r²SCAN gives manganese mononitride (MnN) (Pmmn) a mean Bader charge (Mn) of 1.41 e and a mean Bader charge (N) of -1.41 e. r²SCAN predicts that MgCuAl (Cmcm) has an electrons per atom (filled shells, Cu 3d) of 9.8, a band centre from the Fermi level (filled shells, Cu 3d) of -3.98 eV, an electrons per atom (filled shells, Al 3p) of 3.1 and a band centre from the Fermi level (filled shells, Al 3p) of -3.76 eV. r²SCAN gives Y2ScRhAl3Si2 (Amm2) an interband ε2 (3 eV) of 16 and an interband ε2 (5 eV) of 8.4. r2SCAN+U predicts that 2H-cuprous ferrite (P6_3/mmc) has an electrons per atom (filled shells, Cu 3d) of 9.6, a band centre from the valence band top (filled shells, Cu 3d) of -1.52 eV, an electrons per atom (filled shells, Fe 3d) of 5.7, a band centre from the valence band top (filled shells, Fe 3d) of -6.88 eV, an electrons per atom (filled shells, O 2p) of 5.2 and a band centre from the valence band top (filled shells, O 2p) of -4.54 eV.